Q: What does B2GP-PLYP-D3(BJ)//ωB97X-D3(BJ) give for gaseous MnO3Cl (name: chlorotrioxomanganese) (remark: not checked against measurements; the double hybrid and the other functionals disagree)?
A: The first vertical ionization energy is 17.81 eV, the adiabatic ionization energy (AIE) including structural rearrangement of the cation is 15.71 eV and the electron affinity at the fixed neutral geometry is 1.46 eV.

Q: What does HSE06 ΔSCF on r2SCAN geometries give for an O atom (neighbours Ga at 1.84 Å (which has 3 O), Ga at 1.89 Å (4 O), Ga at 2.04 Å (6 O); 2.95 Å from the defect) at an O vacancy holding one H (charge +1; as H on metal; the missing O was bonded to 1 In and 2 Ga; nearest metals Ga at 1.7 Å, In at 2.0 Å, Ga at 2.8 Å, Ga at 2.9 Å and Ga at 3.3 Å) in amorphous 2:3:1 indium-gallium-zinc oxide (remark: not checked against measurements; a learned potential made the glass; without the cell's charged background, about 0.2 eV higher per unit of positive charge)?
A: The O 1s XPS binding energy shift vs. the mean over O atoms in the defect-free film is 0.04 eV.